Computed values

formula & symmetry & case & functional & remark & result & experiment \\
\hline
YLuScAlO$_{6}$ & R3, no. 146 & - & GGA-PBEsol & - & static dielectric constant 17.4 & - \\
Ge3Si3N8 & Cc & neutral N vacancy (site 4 of 8), 28-atom cell, from the pure elements & MS2 & doubtful: it includes the strain energy of another functional's geometry & formation energy 4.30 eV & - \\
corundum-type diindium trioxide & - & (0001) surface, 12.3 Å film & GGA-PBE & - & surface energy 1.04 J/m2 & - \\
AlB$_{3}$N$_{4}$ & Pm, no. 6 & neutral vacancy on the nitrogen sublattice (site 3 of 4), 32-atom cell & DFT-LDA & - & net spin moment of the cell 1 μB; largest spin moment on one atom 0.288 μB & - \\
rutile magnesium difluoride & P4$_{2}$/mnm, no. 136 & (0 0 1) surface, 7.6 Å film & HSE06+D3(BJ) & - & ionization potential 9.46 eV & - \\
ScInAlN$_{3}$ & P3m1, no. 156 & neutral hydrogen at an interstitial site, 24-atom cell & HSEsol & - & calculated widest gap near the Fermi level 2.542 eV; calculated gap between filled and empty levels 0.000 eV & - \\
metallic silver (Ag) & - & (0 0 1) surface, 8.3 Å film & EAM (force field) & - & surface energy 0.70 J/m2 & Ag (Fm-3m): mean surface energy = 1.13 J/m² (solid-vapor) \\
ordered Cd$_{0.375}$Hg$_{0.125}$Zn$_{0.5}$Se & R3m, no. 160 & neutral vacancy on the zinc sublattice (site 2 of 2), 32-atom cell & PBE+D3 & - & calculated widest gap near the Fermi level 0.654 eV; calculated gap between filled and empty levels 0.000 eV & - \\
FeSbS & P2$_{1}$/c, no. 14 & (0 1 0) surface, 11.7 Å film & GGA-PBEsol & doubtful & electron affinity 4.67 eV & - \\
ScGaO$_{3}$ & Pnma, no. 62 & - & HSEsol & - & calculated smallest direct gap 6.075 eV & - \\
WMoCuAl$_{5}$ & P4/mmm, no. 123 & neutral vacancy on the copper sublattice, 32-atom cell & GGA-PBE & - & density of states within about 0.4 eV of the Fermi level 0.209 states/eV per atom & - \\
Cs$_{2}$Pt$_{3}$Se$_{4}$ & Fmmm, no. 69 & - & DFT-LDA & - & calculated band gap 1.11 eV & - \\